According to PBE+D3(BJ), a 2D sheet of gamma-GaSe (1 layer thick) has a formation energy per atom of -0.51 eV per atom.